Task: estimate the r²SCAN with HSE06 band edges result for the ScCu2Ga/β-Ga2O3 (001) interface (remark: this method failed its lab check).
Answer: E_c − E_F at the interface -0.05 eV and E_F − E_v at the interface 4.24 eV

Q: What does HSE06 + SOC give for an AlPSb (37.5% Sb)/In0.125Ga0.875As0.6875Sb0.3125 heterostructure, coherently strained to (001)-oriented In0.25Al0.75As?
A: The CBO (In0.125Ga0.875As0.6875Sb0.3125 relative to AlP0.625Sb0.375) is -0.091 eV, the VBO (AlP0.625Sb0.375 relative to In0.125Ga0.875As0.6875Sb0.3125) is -0.563 eV, the calculated E_g(AlP0.625Sb0.375) is 1.354 eV and the calculated E_g(In0.125Ga0.875As0.6875Sb0.3125) is 0.700 eV.

Q: What does a dielectric-dependent hybrid + SOC give for a KNbO3/K0.5Ag0.5TaO3 heterostructure, coherently strained to (001)-oriented K0.5Ag0.5TaO3 (remark: this method failed a lab check: barrier for electrons)?
A: The CBO (K0.5Ag0.5TaO3 relative to KNbO3) is 0.758 eV.

Q: What does HSE06 + SOC give for an AlPSb (31.25% Sb)/Ge heterostructure, coherently strained to (110)-oriented Ge (remark: this method failed a lab check: barrier for electrons)?
A: The CBO (Ge relative to AlP0.6875Sb0.3125) is 0.181 eV.

Task: estimate the r²SCAN+rVV10 with HSE06 band edges result for C2/m Ca3V2O8(11-2) on Pnnm CaBr2(010).
Answer: VBO (Ca3V2O8 relative to CaBr2) -1.35 eV and CBO (Ca3V2O8 relative to CaBr2) -2.24 eV

Task: estimate the r²SCAN+rVV10 with HSE06 band edges result for monolayer MoSi2N4 contacted by Nb2CS2 (remark: this method failed a lab check: a barrier's change between two contacts, against spectra).
Answer: E_c − E_F at the interface 1.916 eV and E_F − E_v at the interface 0.461 eV

Task: estimate the r²SCAN+rVV10 result for the SrF2 (110)–Zr (0001) interface (remark: this method failed a lab check: a work of adhesion's change between two substrates).
Answer: ideal work of separation 0.84 J m-2, adhesion work (no more than twice the surface energy of the metal) 0.84 J m-2 and wetting angle θ 125 °

Task: estimate the r²SCAN result for In substituting for Ge or Si at the Si0.5Ge0.5/Si(110) heterointerface (1.19×10¹⁴/cm²) (remark: the alloy is an ordered stand-in).
Answer: ΔE_seg (bulk Si → interface) -0.21 eV, ΔE_seg (Si0.5Ge0.5 bulk → interface) 0.03 eV and partition energy in Si0.5Ge0.5 relative to Si -0.24 eV

Q: What does r²SCAN give for the Zr2Si/InGaP2 (001) interface?
A: The specific interfacial energy is -0.17 J m-2.

Task: estimate the r²SCAN+rVV10 with HSE06 band edges result for monoclinic ScAl3N4 (010) [wurtzite (11-20)] grown on orthorhombic RuP2 (010).
Answer: VBO (ScAl3N4 relative to RuP2) -1.93 eV and CBO (ScAl3N4 relative to RuP2) 2.06 eV

Task: estimate the r²SCAN+rVV10 result for the tetragonal Ti5Si4 (001)/FeSi-type PdGa (100) interface.
Answer: ideal work of separation 3.13 J m-2, minimum distance across the interface d_min 2.45 Å and contact potential across the interface -0.54 eV

Task: estimate the r²SCAN+rVV10 with HSE06 band edges result for C-type Lu2Si2O7 (110) grown on cubic Si (111).
Answer: VBO (Lu2Si2O7 relative to Si) -4.53 eV and CBO (Lu2Si2O7 relative to Si) 1.08 eV